Simulation summary

* rhombohedral PbNbF6 (R-3m): DFT-r2SCAN ΔEf -3.0 eV atom⁻¹
* tetragonal Ca8Sb5O2I (I422), face: (0 0 1): a learned potential, on slabs that it relaxed and DFT didn't Wulff-averaged surface energy from slabs optimized by a machine learning interatomic potential without DFT relaxation 0.51 J m-2, surface area share of the dominant form in the equilibrium morphology (slabs relaxed by ML potential, not DFT) 71 %, equilibrium morphology flatness from MLFF-optimised slabs without DFT re-optimisation 1, elongation of the Wulff construction from slabs optimized with a machine learning interatomic potential but not with DFT 1.23, Wulff shape sphericity (MLIP-relaxed slabs, no DFT relaxation) 0.90, relative area of the {001} form in the equilibrium morphology (slabs optimised with a machine-learning force field, not by DFT) 0.00 %
* monoclinic CsSn2Ge3 (C2/m): DFT-r2SCAN volumetric mass density 5.74 g/cm³, E_compound − E_competing phases 108 meV per atom, cohesive energy 3.19 eV atom⁻¹, N(EF) 0.24 per eV per atom
* triclinic Na15Mg4Al7Sn4O30 (P1): DFT-r2SCAN volume 13 Å³ per atom
* orthorhombic CuRu2O6 (Immm): r2SCAN+U bulk modulus B 197 GPa
* triclinic Sb3AsO6 (P-1), (1 1 0) surface, against: water: r2SCAN+rVV10 E_vac − E_VBM (semilocal DFT) 5.37 eV, semi-local DFT electron affinity (EA) 2.80 eV
* tetragonal Nb2CoOsSn2 (I-42d): DFT-r2SCAN (remark: the magnetic order is undecided) magnetic moment 0.1 μB/atom
* triclinic Sr16Bi8Sc7RhO48 (P-1): r2SCANh calculated Eg 1.9 eV
* BeGeSb2 (I-42d), (110) surface: r2SCAN+rVV10 surface energy 0.9 J m-2
* CdSnGeO5 (C2/c): DFT-HSE06 magnetic moment 0.0 μB/atom
* orthorhombic GdLuScH3O3 (Imm2): DFT-r2SCAN shear modulus G 80 GPa, elastic modulus 202 GPa
* orthorhombic K2TeOF4 (Cmcm): DFT-HSE06 calculated minimum direct energy gap 6.55 eV
* low-BaSi2O5: r2SCAN+U ΔSCF, scaled to measurement estimated position of the lowest-energy 4f–5d absorption of trivalent cerium 4.12 eV
* triclinic SnNb7V7SiO32 (P1): r2SCAN+U calculated Eg 1.2 eV
* cubic Sr4Al6O13 (I-43m): DFT-HSE06 calculated Eg 4.9 eV
* rhombohedral TlGaO2 (R32): DFT-r2SCAN electronic part of the relative permittivity at the r²SCAN level 5.20